Within r2SCAN, Sn3Ag3Y3SrBa2 [Imm2, No. 44] (-2% equibiaxial strain in (100)) is found to have a theoretical band gap of 0.00 eV.

the Ni-Ag-Sn compound Ni2AgSn2 [P3m1, No. 156] was studied in OFR2, where its formation energy equals -0.14 eV per atom.

Within HSE06, the Gd-Pd-Al compound GdPdAl [P-62m, No. 189] is found to have a theoretical band gap of 0.00 eV.

In4CO4 [Cmc21] was studied in SevenNet-l3i5 (machine-learned potential) (remark: without LO-TO splitting), where its highest zone-center phonon frequency equals 656 cm⁻¹.

rock salt RbF was studied in r2SCAN (remark: doubtful), where its hole mass (harmonic mean over directions) equals 2.822 m_e.

Within PBEsol, the U-Fe-Al compound UFeAl [P-62m, No. 189] is found to have a density of states within about 0.2 eV of the Fermi level of 1.719 states/eV per atom, a spin polarisation near the Fermi level of 26.50 % and a largest spin moment on one atom of 0.692 μB.

Within PBEsol, MnGe2O5 [P-1] (on the lattice of HgGe2O5) is found to have a mean electron effective mass of 0.27 electron masses.

the Zr-V compound ZrV5 [Cmmm, No. 65] was studied in r2SCAN (remark: without LO-TO splitting), where its highest zone-center phonon frequency equals 266 cm⁻¹.

PdAu5Ag4 [Cmmm] was studied in WC, where its volume equals 16.7 Å³ per atom.

Cr3AgS8 [C2/m] was studied in PBEsol, where its volume equals 19.7 Å³ per atom.

the Fe-Co-Pt-Ni compound Fe6CoPt2Ni [P4mm, No. 99] was studied in SevenNet-l3i5 (machine-learned potential), where its elastic constant C44 equals 77.85 GPa, its Poisson's ratio (Hill average) equals 0.372, its longitudinal speed of sound in a polycrystal equals 4.621 km/s, its transverse speed of sound in a polycrystal equals 2.088 km/s and its elastic Debye temperature equals 301.0 K.

Ga2STe2 [R-3m] was studied in r2SCAN, where its density of states within about 0.2 eV of the Fermi level equals 0.349 states/eV per atom.

Within rVV10, VS2H [R3m, No. 160] (+3% uniaxial strain parallel to [1-100]) is found to have a volume of 13.8 Å³ per atom.

Within MS-PBEl, ZrSn2Se6 (zirconium tin selenide) [P-31m, No. 162] (remark: doubtful: it includes the strain energy of another functional's geometry) is found to have a formation energy of -0.59 eV per atom.

Within SevenNet-0 (machine-learned potential), NaClF6 [R-3m, No. 166] is found to have a lowest optical phonon at the zone centre (negative if imaginary) of -92.20 cm⁻¹.

Within LDA, AlAgSiO4 [I-4, No. 82] is found to have a mean electron effective mass of 0.44 electron masses.

Within r2SCAN, the Mn-Co compound MnCo7 [I4/mmm, No. 139] is found to have a net magnetic moment of 2.03 μB per atom.

Within mTASK, Mg2PbO4 [C2/m] is found to have a mean electron effective mass of 0.36 electron masses.

Within mTASK, SrAl2ZrO6 (strontium aluminum zirconium oxide) [R32, No. 155] is found to have a theoretical smallest direct gap of 4.792 eV.

Within r2SCAN, ordered Ba0.5Sr1.5Mg2Bi2S [Amm2, No. 38] is found to have a theoretical smallest direct gap of 0.484 eV.

Within MVS, ZrHfSeO5 [Pm, No. 6] (-1% uniaxial strain parallel to [010]) (remark: doubtful) is found to have a hole mass (harmonic mean over directions) of 0.635 m_e.

LaZn2GaAl [Imm2] (+0.5% biaxial strain in the (001) plane) was studied in AM05, where its density of states within about 0.2 eV of the Fermi level equals 0.296 states/eV per atom.

Within r2SCAN, CrS (chromium sulfide) [P63/mmc, No. 194] is found to have a density of states within about 0.2 eV of the Fermi level of 0.911 states/eV per atom, a mean Fermi velocity of 2.759 10⁵ m/s, a largest spin moment on one atom of 3.217 μB and an orbital moment of the most magnetic element of -0.019 μB. Experiment gives CrS (C2/c) an ordered moment of 3.4 μB (for Cr, 77 K).

KHg2F5 (potassium mercury fluoride) [Immm, No. 71] was studied in PET-MAD-S 1.6 (machine-learned potential), where its shear modulus (Hill average) equals 12.74 GPa, its Young's modulus (Hill average) equals 35.38 GPa, its Poisson's ratio (Hill average) equals 0.388, its longitudinal speed of sound in a polycrystal equals 3.118 km/s, its transverse speed of sound in a polycrystal equals 1.333 km/s and its elastic Debye temperature equals 179.9 K.